Simulation summary

## C10H4ClMnO4S [P-1]
r²SCAN+rVV10 results
ΔH_f: -0.35 eV/atom

## Sc8IrAg2 [C2/m]
r2SCAN meta-GGA results
Sc 3d PDOS per atom integrated over occupied states: 1.9
centroid of the occupied Sc 3d PDOS (E_F = 0): -1.41 eV
Ir 5d PDOS per atom integrated over occupied states: 8.1
centroid of the occupied Ir 5d PDOS (E_F = 0): -3.21 eV
Ag 4d PDOS per atom integrated over occupied states: 9.7
centroid of the occupied Ag 4d PDOS (E_F = 0): -5.51 eV